Simulation summary

Task: estimate the r2SCAN meta-GGA result for Bi-doped Σ3 (111)[1-10] symmetric tilt grain boundary in bcc Mo (one solute atom per 0.69 nm²) (remark: only its sign was checked against measurements).
Answer: Rice-Wang change in the work of separation per solute atom (negative if embrittling) (solute left where the cleavage finds it) -2.64 eV and change in the work of separation per area (solute left where the cleavage finds it) -0.61 J/m²

Task: estimate the RPBE result for Ta substituting for Al at the Σ5 (310)[001] symmetric tilt grain boundary in CsCl-type IrAl (one solute atom per 0.85 nm²) (remark: not checked against measurements).
Answer: Rice-Wang change in the work of separation per solute atom (negative if embrittling) (solute left where the cleavage finds it) 0.91 eV

Q: What does DFT (PBEsol) give for gallium at the coincidence-lattice interface of copper (111) with the titanium-terminated (111) face of TiN (one solute atom per 0.66 nm², matched at 4:3 surface cells, rotated by 30°, TiN strained by -2.4% and -2.4%) (remark: the same calculation in r2SCAN missed its lab check; an idealized interface, with no sites tried inside the TiN; the conductor would break within itself first)?
A: The Rice-Wang change in the work of separation per solute atom (negative if embrittling) (solute on the TiN fracture surface) is 0.30 eV.

Q: What does RPBE give for Cr solute at the Σ5(210)[001] STGB in fcc Cu (one solute atom per 0.86 nm²) (remark: only its sign in r2SCAN was checked against measurements)?
A: The Rice-Wang change in the work of separation per solute atom (negative if embrittling) (solute at its most stable site on either fracture surface) is 0.33 eV.